DFT results

rev-vdW-DF2 run on Cs3AuI2 (I4/mmm) finished: computed min. direct gap = 2.850 eV